DFT results

Ac3BiSn4O14 (R-3m, no. 166) by DFT (r2SCAN) → Bi-site Vzz -36.1 ×10²¹ V/m², quadrupole asymmetry parameter for bismuth 0.00, magnitude of CQ(Bi) 369 MHz, maximum bismuth nuclear quadrupole resonance (NQR) frequency 61.5 MHz, Ac-site Vzz -28.6 ×10²¹ V/m², quadrupole asymmetry parameter for actinium 0.22
monostrontium ruthenate (P63mc, no. 186) by hybrid DFT (HSE06) → computed electronic band gap 1.30 eV; vs lab value: SrRuO3 (phase not stated): band gap = 0 eV (metallic, no gap)